Computed values

| Compound | Space group | Case | Functional | Remark | Surface energy [J/m²] | expt. |
|---|---|---|---|---|---|---|
| InAl3AsBi3 | Cm | (010) surface, 4.4 Å film | PBEsol | - | 0.37 | - |
| alpha-quartz SiO2 | P3121 | (0001) surface, 9.1 Å film | PBE | - | 2.21 | SiO2 (quartz, P3121): mean surface energy = 0.78 J/m² (powder) |
| ordered Ge0.5Si0.5O2(110) slab | I4_1md | 4.3-Å-thick slab | r2SCAN | doubtful: it includes the strain energy of another functional's geometry | 1.20 | - |
| ScInO3(11-20) slab | R3c | 10.7-Å-thick slab | LDA | - | 1.58 | - |
| NiAg2Cu3 | C2/m | (100) surface, 15.9 Å film | PET-OMat-S (machine-learned potential) | - | 1.22 | - |
| LaSi | Cmcm | (100) surface, 4.6 Å film | r2SCAN | doubtful: it includes the strain energy of another functional's geometry | 1.23 | - |
| Na2MnN2(11-20) slab | P-3m1 | 7.4-Å-thick slab | PBEsol | - | -0.17 | - |
| AgPb | Pm-3m | (110) surface, 7.8 Å film | PBE | - | 0.40 | - |